r2SCAN+rVV10 predicts that the reaction [C2H3O2]* + Hf(MeCp)2Me(OMe) → Me* + [C2H3O2]Hf(MeCp)2(OMe) (Hf(MeCp)2Me(OMe) = methoxo(methyl)bis(methylcyclopentadienyl)hafnium) at a full inhibitor layer of acetic acid (bound by AcOH + OH* → C2H3O2* + H2O; 3.4 per nm²) on amorphous SiO2 film surface with an areal OH density of 4.1/nm² (1.45 nm² surface unit cell) (remark: not checked against measurements; one patch of a glass that a learned potential made; the slab has a lower form) has a ΔE, separated reactants → adsorbed products of -1.55 eV.
rev-vdW-DF2 gives the band of the antisymmetric W-F stretch of F bonded to W (one mode per cell) at the reacting site after the step O-H* + WF6 → O-WF5* + HF on hydroxylated monoclinic HfO2(-111), with 2.3 terminal OH and 2.3 bridging OH per nm² (1.3 nm² cell) (remark: the product may have lower forms) a mean length of the bonds involved in the stretch of 1.864 angstrom.